* Ge(100)-(2×1), with one H on each dimer atom, surface Ge atom (bonded to H and 2 Ge, and to F of the adsorbate; level with the adsorbate-free surface's top heavy atom; one of 2 alike) beside reacted ClF3 (split into ClF (on H) and 2 × F (on Ge)), coverage 0.78 per nm²: r2SCAN+rVV10 (remark: other products may be lower) r(Ge-H) 1.54 Å, Ge–Ge bond length 2.43 Å, bond length between surface Ge and adsorbate F 1.79 Å